Computed values

ScMnCu2 (space group P4/mmm)
functional: MACE-MPA-0 (machine-learned potential)
remark: doubtful: it relaxed to a cell whose proportions differ from the given one's by over 8%; without LO-TO splitting
highest optical phonon frequency at Γ: 223 cm⁻¹

CoPd2 (space group Pnma)
functional: EAM (force field)
remark: without LO-TO splitting
highest optical phonon frequency at Γ: 238 cm⁻¹

AuAg2Bi4 (space group C2/m)
functional: PBEsol
remark: without LO-TO splitting
highest optical phonon frequency at Γ: 128 cm⁻¹

Sr2BO3Br (space group P321)
functional: AM05
remark: without LO-TO splitting
highest optical phonon frequency at Γ: 1247 cm⁻¹

V6ReMn (space group Cmmm)
functional: PET-OMat-S (machine-learned potential)
remark: without LO-TO splitting
highest optical phonon frequency at Γ: 332 cm⁻¹

In3AlP3Bi (space group Pm)
functional: PET-OMAD-S (machine-learned potential)
remark: without LO-TO splitting
highest optical phonon frequency at Γ: 379 cm⁻¹

SnSO3 (space group P21/m)
functional: PBEsol
remark: without LO-TO splitting
highest optical phonon frequency at Γ: 897 cm⁻¹

Sc3Au2Zn4 (space group C2/m)
functional: SevenNet-0 (machine-learned potential)
remark: without LO-TO splitting
highest optical phonon frequency at Γ: 204 cm⁻¹

Re3Ge (space group Pm-3n)
functional: PBEsol
remark: without LO-TO splitting
highest optical phonon frequency at Γ: 212 cm⁻¹

Ti2SbBi (space group R-3m)
functional: PBEsol
remark: without LO-TO splitting
highest optical phonon frequency at Γ: 249 cm⁻¹

FePdSb (space group P4/nmm)
functional: PET-OMat-S (machine-learned potential)
remark: without LO-TO splitting
highest optical phonon frequency at Γ: 229 cm⁻¹

CoCu2 (space group P-3m1)
functional: BLYP
remark: without LO-TO splitting
highest optical phonon frequency at Γ: 222 cm⁻¹